DFT results

compound & symmetry & system & theory & result \\
\hline
alpha-quartz O$_2$Si & P3$_2$21 & carbon-germanium pair ($\mathrm{C_{Si}}$–$\mathrm{Ge_{Si}}$), q = 0, point group C1 & r²SCAN & ⟨d(C–O)⟩ over 4 O neighbors of the defect C 1.392 Å; total spin moment m$_{spin}$ 0 μ_B \\
alpha-Al$_2$O$_3$ & - & carbon-oxygen pair ($\mathrm{C_{Al}}$–$\mathrm{O_{i}}$), q = +1, point group C1 & r²SCAN & ⟨d(C–O)⟩ over 4 O neighbors of the defect C 1.402 Å; defect bond length d_O-C (2nd shortest) 1.401 Å; total spin moment m$_{spin}$ 0 μ_B \\